{"compound": "wurtzite gallium nitride", "space_group": "P6₃mc", "system": "temperature: 300, grain: 20", "method": "Boltzmann equation in r2SCAN", "r2SCAN BTE lattice thermal conductivity at room temperature, averaged over x, y and z [W/(m K)]": 230.62, "minimum principal component of κph(300 K) from the BTE at the r²SCAN level [W/(m K)]": 229.76, "highest-to-lowest directional ratio of lattice thermal conductivity κl at room temperature obtained by solving the BTE with r2SCAN force constants": 1.01, "average phonon broadening relative to mode frequency at room temperature from the BTE with the r2SCAN functional [%]": 0.17, "fraction of the phonon thermal conductivity carried by interband tunneling at room temperature (r2SCAN BTE) [%]": 0.02, "r²SCAN κl,avg at room temperature and grain size d = 20 nm [W/(m K)]": 21.1, "measured": "thermal conductivity = 2.3 W/(cm K) (wurtzite, 298 K)"}
{"compound": "Sc₃Al₅O₁₂", "space_group": "Ia-3d", "system": "temperature: 300", "method": "Boltzmann equation in r2SCAN", "r2SCAN BTE lattice thermal conductivity at room temperature, averaged over x, y and z [W/(m K)]": 5.22, "minimum over directions of the r2SCAN lattice thermal conductivity (LTC) at room temperature [W/(m K)]": 5.20, "highest-to-lowest directional ratio of lattice thermal conductivity κl at room temperature obtained by solving the BTE with r2SCAN force constants": 1.00, "average phonon broadening relative to mode frequency at room temperature from the BTE with the r2SCAN functional [%]": 2.60, "fraction of the phonon thermal conductivity carried by interband tunneling at room temperature (r2SCAN BTE) [%]": 31.79}
{"compound": "cristobalite-type boron arsenate", "system": "temperature: 300, grain: 20", "method": "Boltzmann equation in r2SCAN", "r2SCAN BTE lattice thermal conductivity at room temperature, averaged over x, y and z [W/(m K)]": 42.27, "minimum principal component of κph(300 K) from the BTE at the r²SCAN level [W/(m K)]": 37.00, "highest-to-lowest directional ratio of lattice thermal conductivity κl at room temperature obtained by solving the BTE with r2SCAN force constants": 1.21, "average phonon broadening relative to mode frequency at room temperature from the BTE with the r2SCAN functional [%]": 0.70, "fraction of the phonon thermal conductivity carried by interband tunneling at room temperature (r2SCAN BTE) [%]": 0.00, "r²SCAN κl,avg at room temperature and grain size d = 20 nm [W/(m K)]": 9.8}
{"compound": "HgSe₂", "space_group": "P3₁21", "system": "temperature: 300", "method": "Boltzmann equation in r2SCAN+rVV10", "r2SCAN BTE lattice thermal conductivity at room temperature, averaged over x, y and z [W/(m K)]": 0.88, "minimum principal component of κph(300 K) from the BTE at the r²SCAN level [W/(m K)]": 0.75, "highest-to-lowest directional ratio of lattice thermal conductivity κl at room temperature obtained by solving the BTE with r2SCAN force constants": 1.56, "average phonon broadening relative to mode frequency at room temperature from the BTE with the r2SCAN functional [%]": 2.98, "fraction of the phonon thermal conductivity carried by interband tunneling at room temperature (r2SCAN BTE) [%]": 8.51}
{"compound": "SrSn₄Te₅", "space_group": "I4", "system": "temperature: 300", "method": "Boltzmann equation in r2SCAN+rVV10", "r2SCAN BTE lattice thermal conductivity at room temperature, averaged over x, y and z [W/(m K)]": 0.99, "minimum principal component of κph(300 K) from the BTE at the r²SCAN level [W/(m K)]": 0.90, "highest-to-lowest directional ratio of lattice thermal conductivity κl at room temperature obtained by solving the BTE with r2SCAN force constants": 1.31, "average phonon broadening relative to mode frequency at room temperature from the BTE with the r2SCAN functional [%]": 7.33, "fraction of the phonon thermal conductivity carried by interband tunneling at room temperature (r2SCAN BTE) [%]": 34.93}
{"compound": "BaSr2Nb4O8Te", "space_group": "P21/m", "system": "temperature: 300", "method": "Boltzmann equation in r2SCAN", "r2SCAN BTE lattice thermal conductivity at room temperature, averaged over x, y and z [W/(m K)]": 8.57, "minimum over directions of the r2SCAN lattice thermal conductivity (LTC) at room temperature [W/(m K)]": 1.55, "r2SCAN anisotropy ratio (max/min) of the lattice thermal conductivity κL at room temperature": 7.9, "r2SCAN average phonon linewidth-to-frequency ratio at room temperature [%]": 0.9, "fraction of the phonon thermal conductivity carried by interband tunneling at room temperature (r2SCAN BTE) [%]": 3.14}
{"compound": "ZnIn₂SnP₄", "space_group": "I-4", "system": "temperature: 300, grain: 1000", "method": "Boltzmann equation in r2SCAN+rVV10", "r2SCAN BTE lattice thermal conductivity at room temperature, averaged over x, y and z [W/(m K)]": 40.58, "minimum principal component of κph(300 K) from the BTE at the r²SCAN level [W/(m K)]": 38.63, "highest-to-lowest directional ratio of lattice thermal conductivity κl at room temperature obtained by solving the BTE with r2SCAN force constants": 1.08, "average phonon broadening relative to mode frequency at room temperature from the BTE with the r2SCAN functional [%]": 0.33, "fraction of the phonon thermal conductivity carried by interband tunneling at room temperature (r2SCAN BTE) [%]": 0.14, "isotropically averaged lattice contribution to the thermal conductivity at room temperature for a crystallite size of 1000 nm (Boltzmann equation, r2SCAN functional) [W/(m K)]": 25.77}
{"compound": "ZnSb₂", "space_group": "P2₁/c", "system": "temperature: 300", "method": "Boltzmann equation in r2SCAN+rVV10", "r2SCAN BTE lattice thermal conductivity at room temperature, averaged over x, y and z [W/(m K)]": 6.75, "minimum principal component of κph(300 K) from the BTE at the r²SCAN level [W/(m K)]": 5.56, "highest-to-lowest directional ratio of lattice thermal conductivity κl at room temperature obtained by solving the BTE with r2SCAN force constants": 1.61, "average phonon broadening relative to mode frequency at room temperature from the BTE with the r2SCAN functional [%]": 0.99, "fraction of the phonon thermal conductivity carried by interband tunneling at room temperature (r2SCAN BTE) [%]": 1.85}
{"compound": "MgBeS₂", "space_group": "I-42d", "system": "temperature: 300, grain: 20", "method": "Boltzmann equation in r2SCAN+rVV10", "r2SCAN BTE lattice thermal conductivity at room temperature, averaged over x, y and z [W/(m K)]": 24.07, "minimum principal component of κph(300 K) from the BTE at the r²SCAN level [W/(m K)]": 21.24, "highest-to-lowest directional ratio of lattice thermal conductivity κl at room temperature obtained by solving the BTE with r2SCAN force constants": 1.20, "average phonon broadening relative to mode frequency at room temperature from the BTE with the r2SCAN functional [%]": 0.58, "fraction of the phonon thermal conductivity carried by interband tunneling at room temperature (r2SCAN BTE) [%]": 1.02, "orientationally averaged lattice contribution to the thermal conductivity for a crystallite size of 20 nm at room temperature (vdW-corrected r2SCAN) [W/(m K)]": 6.3}
{"compound": "spinel MgRh₂O₄", "system": "temperature: 300", "method": "Boltzmann equation in r2SCAN", "r2SCAN BTE lattice thermal conductivity at room temperature, averaged over x, y and z [W/(m K)]": 55.74, "minimum principal component of κph(300 K) from the BTE at the r²SCAN level [W/(m K)]": 55.74, "highest-to-lowest directional ratio of lattice thermal conductivity κl at room temperature obtained by solving the BTE with r2SCAN force constants": 1.00, "average phonon broadening relative to mode frequency at room temperature from the BTE with the r2SCAN functional [%]": 0.46, "fraction of the phonon thermal conductivity carried by interband tunneling at room temperature (r2SCAN BTE) [%]": 0.70}
{"compound": "K₂Mg₄SiAs₂", "space_group": "I4/mmm", "system": "temperature: 300", "method": "Boltzmann equation in r2SCAN", "r2SCAN BTE lattice thermal conductivity at room temperature, averaged over x, y and z [W/(m K)]": 4.55, "minimum over directions of the r2SCAN lattice thermal conductivity (LTC) at room temperature [W/(m K)]": 1.53, "r2SCAN anisotropy ratio (max/min) of the lattice thermal conductivity κL at room temperature": 4, "r2SCAN average phonon linewidth-to-frequency ratio at room temperature [%]": 1.3, "fraction of the phonon thermal conductivity carried by interband tunneling at room temperature (r2SCAN BTE) [%]": 3.64}
{"compound": "wurtzite zinc oxide", "system": "temperature: 300", "method": "Boltzmann equation in r2SCAN", "r2SCAN BTE lattice thermal conductivity at room temperature, averaged over x, y and z [W/(m K)]": 47.95, "minimum principal component of κph(300 K) from the BTE at the r²SCAN level [W/(m K)]": 45.41, "highest-to-lowest directional ratio of lattice thermal conductivity κl at room temperature obtained by solving the BTE with r2SCAN force constants": 1.17, "average phonon broadening relative to mode frequency at room temperature from the BTE with the r2SCAN functional [%]": 0.78, "fraction of the phonon thermal conductivity carried by interband tunneling at room temperature (r2SCAN BTE) [%]": 0.20, "measured": "thermal conductivity = 0.6 W/(cm K)"}
{"compound": "Ag₂GeTe₃", "space_group": "Cmc2₁", "system": "temperature: 300", "method": "Boltzmann equation in r2SCAN+rVV10", "r2SCAN BTE lattice thermal conductivity at room temperature, averaged over x, y and z [W/(m K)]": 0.49, "minimum principal component of κph(300 K) from the BTE at the r²SCAN level [W/(m K)]": 0.47, "highest-to-lowest directional ratio of lattice thermal conductivity κl at room temperature obtained by solving the BTE with r2SCAN force constants": 1.06, "average phonon broadening relative to mode frequency at room temperature from the BTE with the r2SCAN functional [%]": 7.04, "fraction of the phonon thermal conductivity carried by interband tunneling at room temperature (r2SCAN BTE) [%]": 21.14}
{"compound": "Nb₂SiTe₄", "space_group": "P2₁/c", "system": "temperature: 300", "method": "Boltzmann equation in r2SCAN+rVV10", "r2SCAN BTE lattice thermal conductivity at room temperature, averaged over x, y and z [W/(m K)]": 12.49, "minimum principal component of κph(300 K) from the BTE at the r²SCAN level [W/(m K)]": 1.58, "κ_lat anisotropy (most conductive over least conductive direction) at room temperature in r2SCAN with a dispersion correction": 11.8, "mean relative phonon linewidth at room temperature (dispersion-corrected r2SCAN) [%]": 0.7, "fraction of the phonon thermal conductivity carried by interband tunneling at room temperature (r2SCAN BTE) [%]": 1.00}
{"compound": "Zn₂SnSiAs₄", "space_group": "I-42m", "system": "temperature: 300", "method": "Boltzmann equation in r2SCAN+rVV10", "r2SCAN BTE lattice thermal conductivity at room temperature, averaged over x, y and z [W/(m K)]": 17.57, "minimum principal component of κph(300 K) from the BTE at the r²SCAN level [W/(m K)]": 15.37, "highest-to-lowest directional ratio of lattice thermal conductivity κl at room temperature obtained by solving the BTE with r2SCAN force constants": 1.21, "average phonon broadening relative to mode frequency at room temperature from the BTE with the r2SCAN functional [%]": 0.64, "fraction of the phonon thermal conductivity carried by interband tunneling at room temperature (r2SCAN BTE) [%]": 0.64}
{"compound": "aluminum antimonate", "space_group": "Cmmm", "system": "temperature: 300, grain: 20", "method": "Boltzmann equation in r2SCAN", "r2SCAN BTE lattice thermal conductivity at room temperature, averaged over x, y and z [W/(m K)]": 44.71, "minimum principal component of κph(300 K) from the BTE at the r²SCAN level [W/(m K)]": 28.54, "highest-to-lowest directional ratio of lattice thermal conductivity κl at room temperature obtained by solving the BTE with r2SCAN force constants": 2.03, "average phonon broadening relative to mode frequency at room temperature from the BTE with the r2SCAN functional [%]": 0.76, "fraction of the phonon thermal conductivity carried by interband tunneling at room temperature (r2SCAN BTE) [%]": 0.60, "r²SCAN κl,avg at room temperature and grain size d = 20 nm [W/(m K)]": 12.6}